Computed values

r²SCAN+rVV10 with HSE06 band edges + a hydrogenic model with r²SCAN's band mass run on MgZnSe2 [P-4m2], interstitial Li, an ordered alloy, in the growth that favours it most, with chemical potentials relative to the elements of -1.3 eV for Li (remark: a lower state may be missing; not checked against measurements) finished: formation energy E_f of the defect with charge 0 for a Fermi level at the top of the valence band = 1.49 eV
r²SCAN+rVV10 with HSE06 band edges run on zinc-blende CdTe [F-43m], Sn on Cd's site, in the growth that favours it most, with chemical potentials relative to the elements of 0 eV for Sn and -0.47 eV for Cd (remark: not checked against measurements) finished: formation energy E_f of the defect with charge +2 for a Fermi level at the top of the valence band = -0.45 eV, formation energy E_f of the defect with charge +1 for a Fermi level at the top of the valence band = 0.13 eV, formation energy E_f of the defect with charge 0 for a Fermi level at the top of the valence band = 1.11 eV, defect formation energy at mid-gap = 0.91 eV
r²SCAN+rVV10 with HSE06 band edges run on wurtzite CdS [P63mc], Bi on S's site, in the growth that favours it most, with chemical potentials relative to the elements of 0 eV for Bi and -1.57 eV for S (remark: not checked against measurements) finished: formation energy E_f of the defect with charge +2 for a Fermi level at the top of the valence band = 0.36 eV, formation energy E_f of the defect with charge +1 for a Fermi level at the top of the valence band = 0.83 eV, formation energy E_f of the defect with charge 0 for a Fermi level at the top of the valence band = 1.77 eV, formation energy E_f of the defect with charge -1 for a Fermi level at the top of the valence band = 3.23 eV, defect formation energy at mid-gap = 1.77 eV
r²SCAN with HSE06 band edges run on rhombohedral LAO [R-3c], As replacing La (As_La), best-case growth conditions for incorporation, μ_As = 0 eV and μ_La = -6.29 eV with the elemental standard states as zero (remark: not checked against measurements) finished: formation energy E_f of the defect with charge +2 for a Fermi level at the top of the valence band = 0.34 eV, formation energy E_f of the defect with charge +1 for a Fermi level at the top of the valence band = 1.25 eV, formation energy E_f of the defect with charge 0 for a Fermi level at the top of the valence band = 2.01 eV, formation energy E_f of the defect with charge -1 for a Fermi level at the top of the valence band = 5.98 eV, formation energy E_f of the defect with charge -2 for a Fermi level at the top of the valence band = 10.53 eV, defect formation energy at mid-gap = 2.01 eV